Calculated properties

Ru5Si3(100) surface (#55), 10.4 Å film
functional: LDA
N(E) within ~0.2 eV of EF: 0.882 states/eV per atom

MnP-type CrP (Pnma), (100) surface, 5.3 Å film
functional: PBEsol
remark: doubtful
N(E) within ~0.2 eV of EF: 1.085 states/eV per atom

Si2CGe(11-20) surface (#160), 6.8 Å film
functional: r2SCAN
N(E) within ~0.2 eV of EF: 0.162 states/eV per atom

KFe2As2(101) surface (#139), 3.6 Å film
functional: LDA
N(E) within ~0.2 eV of EF: 0.738 states/eV per atom
DOS spin polarization near EF: -67.13 %
largest on-site spin moment: 2.028 Bohr magnetons

RuCuAl4(101) surface (#123), 10.0 Å film
functional: r2SCAN
remark: doubtful
N(E) within ~0.2 eV of EF: 0.453 states/eV per atom

LaNiSi(110) surface (#109), 4.4 Å film
functional: PBEsol
N(E) within ~0.2 eV of EF: 0.861 states/eV per atom

MnP-type NiSi (Pnma), (001) surface, 5.5 Å film
functional: vdW-DF-cx
N(E) within ~0.2 eV of EF: 0.623 states/eV per atom

TaWS4 (#8), nanosheet, 1 layer
functional: rev-vdW-DF2
N(E) within ~0.2 eV of EF: 0.386 states/eV per atom

ZrTiBr2 (#156), nanosheet, 2 layers
functional: LDA
N(E) within ~0.2 eV of EF: 0.605 states/eV per atom

BaCa(110) surface (#221), 9.8 Å film
functional: PBEsol
N(E) within ~0.2 eV of EF: 1.664 states/eV per atom

LiCrRu2 (Fm-3m), (110) surface, 10.3 Å film
functional: PBEsol
remark: doubtful
N(E) within ~0.2 eV of EF: 0.956 states/eV per atom

1T-NbS2 (#164)
functional: LDA (VWN)
N(E) within ~0.2 eV of EF: 0.542 states/eV per atom
⟨vF⟩: 4.868 10⁵ m/s